Simulation summary

compound, case, method, remark, shortest bond length Rh-Rh [Å], longest bond length Rh-Rh [Å], bond length Rh-C (to the adsorbate) [Å]
clean (111) surface of rhodium, "surface Rh atom (bonded to 9 Rh, and to C of the adsorbate; 0.1 Å above the adsorbate-free surface's top heavy atom) beside the adsorbed product of the step RuCp2 → Ru(C5H5)* + C5H5*, adsorbed at a surface density of 1.01 × 10¹⁴ per cm²", r2SCAN+rVV10, the product may have lower forms, 2.66, 2.72, 2.11